Computed values

| crystal | symmetry | theory | remark | total magnetic moment per atom [μB per atom] |
|---|---|---|---|---|
| Rb₂PbSnH₂ | R3m | r2SCAN meta-GGA | - | 0.0 |
| AcAl₂H | P3m1 | r2SCAN meta-GGA | - | 0.0 |
| Sn₃Te₂I₂ | R3̄m | r2SCAN+rVV10 | - | 0.0 |
| Na₃TbTl₄ | R3m | r2SCAN meta-GGA | 4f moments left out | 0.0 |
| NbON | I41md | optB86b-vdW | - | 0.0 |
| ScVN₂ | P6₃/mmc | r2SCAN+rVV10 | - | 0.0 |
| SrCdGeO₄ | I4̄ | HSE06 hybrid DFT | - | 0.0 |
| Zr3Be2C4 | R-3m | r2SCAN+rVV10 | - | 0.0 |